| formula | system | method | remark | ⁷¹Ga QCC (C_Q) [MHz] |
|---|---|---|---|---|
| amorphous InGaZnO$_4$ | Ga atom (bonded to 5 O; 2.89 Å from the defect) at interstitial H (charge +1; as a hydroxyl; nearest metals Ga at 2.4 Å, Zn at 2.4 Å, Zn at 2.5 Å, Zn at 2.8 Å and Ga at 2.9 Å) | LAK on r²SCAN geometries | such values missed their lab check; a learned potential made the glass | 12.3 |